DFT results

gas-phase dissociative electron attachment e⁻ + InCl2(OMe) → InCl2 + OCH3⁻ by B2GP-PLYP-D3(BJ)//ωB97X-D3(BJ) (remark: not checked against measurements) → thermodynamic energy threshold E_thr at 0 K 1.38 eV
the first transition state in the aqueous cleavage of the Si-O bond of SiF3-OPO(OH)2 (a cluster model of phosphosilicate glass) by water, 3 further explicit waters, in pure water, associative path; at this point: Si-O forms by B3LYP-D4/C-PCM → silicon–oxygen separation along the bond to the leaving group 1.607 angstrom, imaginary frequency (absolute value) 86 cm^-1, interatomic distance r(Si-O) for the developing bond 2.371 angstrom, ∠(incoming group···central atom–leaving group) 80 degrees
monoclinic hafnium oxide, (Hᵢ–V_O) defect complex, charge -2, spin 1/2, on the O site with 4 Hf at a mean 2.20 Å, about C1 symmetry, nucleus: Hf with 1 H at 1.96 Å and 6 O at 2.10 to 2.31 Å, 3.22 Å from the atom with the most spin by PBEsol on HSE06 geometries → integrated spin magnetization in the atom's Voronoi volume 0.143 electrons
freestanding Hf₀.₅Zr₀.₅O₂ membrane with (011) faces and 8 cation layers, derived from the polar oIII polymorph (Pca2_1), polar direction c, Hf/Zr/Hf/Zr plane sequence, per 37 Å² cell the positive face gains 1 Cl⁻ and the negative face an equal number of H⁺ by r2SCAN on r2SCAN+rVV10 geometries (remark: not checked against measurements) → surface energy σ (mean of both faces, relative to the crystal and free HCl at 0 K) 1.1 J m⁻², energy measured from the monoclinic (P21/c) bulk and a reservoir of free HCl at 0 K 374.0 meV per cation, total energy of the corresponding bulk phase relative to the bulk m-phase (P21/c) 54.6 meV per cation